First-principles data

Ba$_2$ZnAl in Imm2, (100)-plane biaxial strain: -1.5% by r²SCAN+SOC (remark: doubtful: the k-mesh, or the interpolation on it, may be too coarse) -> density of states N(E) averaged over approximately E$_F$ ± 0.2 eV 0.758 states/eV per atom, average v$_F$ 3.781 10⁵ m/s